Simulation summary

crystal & space group & case & method & result \\
\hline
orthorhombic ordered In1.5Al0.5NSb & Cmm2, no. 35 & at p = 2 GPa & revTPSS & mean density of states in a window of roughly ±0.2 eV centred on E_F 0.259 states/eV per atom \\
LaFe2Pb2 & I4/mmm & - & SevenNet-0 (machine-learned potential) & atomic volume 21.7 Å³/atom \\